DFT results

crystal & case & theory & remark & result \\
\hline
clean (110) surface of tungsten & reaction MoOCl4 → MoOCl3* + Cl* at a full inhibitor layer of butanethiol (bound by BuSH → C4H9* + S* + ½ H2; 2.7 per nm²), less one molecule per cell,, 1.48 nm² periodic slab, gas held at 10 Pa & transition-state theory on rev-vdW-DF2//r²SCAN+rVV10 & not checked against measurements; other bonds change too; the product can fall back, so it assumes a further step that takes 1 s; with estimated vibrations & base-10 logarithm of the per-site net rate in s⁻¹ at 250 °C, assuming no competing reactions 4.1; base-10 logarithm of the per-site net rate in s⁻¹ at 400 °C, assuming no competing reactions 3.7; base-10 logarithm of the per-site net rate in s⁻¹ at 550 °C, assuming no competing reactions 3.2 \\
a-SiO$_2$ slab with 4.1 surface OH per nm² & reaction O-H* + Ru(EtCp)2 → O-Ru(EtCp)* + EtCpH (Ru(EtCp)2 = bis(ethylcyclopentadienyl)ruthenium) at a full inhibitor layer of butyltrihydroxysilane (bound by Si(nBu)(OH)3 + H* → SiC4H11O2* + H2O; 2.8 per nm²), less one molecule per cell,, 1.45 nm² periodic slab, gas held at 10 Pa & transition-state theory on ωB97M-V//r²SCAN+rVV10 & not checked against measurements; an unconfirmed saddle; one patch of a glass that a learned potential made; the separated products may be too high; the slab has a lower form; with estimated vibrations & base-10 logarithm of the per-site net rate in s⁻¹ at 150 °C, assuming no competing reactions -19.2; base-10 logarithm of the per-site net rate in s⁻¹ at 250 °C, assuming no competing reactions -16.1; base-10 logarithm of the per-site net rate in s⁻¹ at 350 °C, assuming no competing reactions -14.0 \\